cubic VN was studied in PET-OMat-S (machine-learned potential), where its highest zone-center phonon frequency of the computed cell equals 536.3 1/cm.

Within r2SCAN meta-GGA, LiScSn2O6 in R3 is found to have a highest zone-center phonon frequency of the computed cell of 702.1 1/cm.